Simulation summary

With r2SCAN+SOC, we obtain for Cs3F2Cl (P-3m1) a cell volume per atom of 31.5 Å^3/atom.

With BEEF-vdW, we obtain for In2Se (Cmcm) (on the lattice of In2Te) a theoretical band gap of 0.00 eV.